First-principles data

formula	system	theory	remark	log10 of the relative uptake rate on W(110) versus TiO2 at 150 °C	log10 of the relative uptake rate on W(110) versus TiO2 at 250 °C	log10 of the relative uptake rate on W(110) versus TiO2 at 350 °C
clean (110) surface of tungsten in comparison with amorphous TiO2 bearing 4.1 OH per square nanometer	initial uptake of tetrakis(dimethylamido)hafnium after the inhibitor 3-hexyne (100 Pa; a full layer wherever it stays), precursor pressure at the surface 10 Pa	transition-state theory on optB88-vdW//r²SCAN+rVV10 (no better than guessing on published processes)	r2SCAN+rVV10 missed its lab check on sticking probabilities; first steps on ideal surfaces, not a film's selectivity; one patch of a glass that a learned potential made; this approach missed its lab check on selectivity; uptake on TiO2 is rough; uptake on W(110) is rough	-20.1	-18.3	-17.1